Within TASK, an O vacancy near the interface of amorphous Al₂O₃ on monolayer MoS₂ (6.2 Å from interface 1 in a-Al₂O₃, coordinated by 3 Al) (remark: one site in one model; one charge is only metastable; the same calculation in HSE06 missed its lab check) is found to have an energy separation from the monolayer MoS₂ VBM up to the (+1/0) transition level of 2.46 eV.